First-principles data

formula; symmetry; system; method; remark; step-step interaction coefficient A (energy per unit length A/w², terrace width w) [meV Å]
cubic Cu; Fm-3m, cubic; step running along the [1-10] direction on the (110) facet, unreconstructed, one layer high; r²SCAN+rVV10 on rescaled PBEsol geometries; "not checked against measurements; not converged with the slab's thickness or the k-mesh; not resolved from the numerical error"; 90
RuAl; Pm-3m; step along [1-11] on the (110) surface, unreconstructed, one layer high; r²SCAN+rVV10 on rescaled PBEsol geometries; "not checked against measurements; run without spin, though a magnetic state lies lower; not resolved from the numerical error"; -170